DFT results

When 4H-SiC (space group P6₃mc) in which Tl replaces 2.78% of the C atoms (1.3×10²¹ cm⁻³) (periodic array of neutral dopants, site beside 4 Si (hexagonal), at the undoped r2SCAN lattice, site symmetry 3m, no spin-orbit coupling) is calculated with TASK on r2SCAN geometries (remark: not checked against measurements; another form is close in energy, and other methods may prefer it), the calculated mean energy of the third-lowest minority-spin impurity band in the gap (above the valence band edge) is 2.28 eV, the calculated bottom of the third-lowest minority-spin impurity band in the gap (above the valence band edge) is 1.86 eV, the calculated top of the third-lowest minority-spin impurity band in the gap (above the valence band edge) is 2.59 eV, the filling of the third-lowest minority-spin impurity band in the gap is 39 %, the share on Tl of the third-lowest minority-spin impurity band in the gap is 31 % and the share on Tl's neighbors of the third-lowest minority-spin impurity band in the gap is 24 %.